DFT results

Q: What does r2SCAN on HSE06 geometries give for a vacancy of Al next to interstitial H in wurtzite AlN (P63mc) (charge 0, spin 1, about Cs symmetry, nucleus: Al with 4 N at 1.83 to 1.92 Å, 3.15 Å from the atom with the most spin, mean of 2 alike) (remark: the isotropic part lacks core polarization)?
A: The ²⁷Al isotropic hyperfine coupling constant is -5.59 MHz and the b(²⁷Al) = (A_∥ − A_iso)/2 is -0.25 MHz.

Q: What does HSE06 give for a defect pair of a H interstitial and interstitial O (H(i)–O(i)) in α-Al2O3 (No. 167) (charge 0, spin 1/2, about C1 symmetry, nucleus: Al with 6 O at 1.82 to 2.04 Å, 2.31 Å from the atom with the most spin) (remark: this charge is never the stable one; the isotropic part lacks core polarization)?
A: The ²⁷Al isotropic hyperfine coupling constant is -13.0 MHz and the b(²⁷Al) = (A_∥ − A_iso)/2 is 0.76 MHz.